First-principles data

r2SCAN+rVV10 predicts that BiGa2Te4 (I4/m, #87) has a ΔEf of -0.27 eV/atom. r²SCAN predicts that Zr4Ru5Ga (P4/mmm, #123) has a ΔEf of -0.67 eV/atom. r²SCAN gives Sc2MgHf (R3m, #160) a ΔEf of 0.05 eV/atom. r²SCAN predicts that Sr2Au3Sn (Imm2, #44) has a ΔEf of -0.72 eV/atom. r²SCAN gives K2BaPbF8 (P2/m, #10) a ΔEf of -2.97 eV/atom. r2SCAN+U predicts that Ag3Ni2PtO6 (C2/m, #12) has a ΔEf of -0.77 eV/atom. r²SCAN gives La2Mg2In3 (Cmcm, #63) a ΔEf of -0.55 eV/atom. r2SCAN+rVV10 gives Cs2HfCl4F2 (C2/m, #12) a ΔEf of -2.84 eV/atom.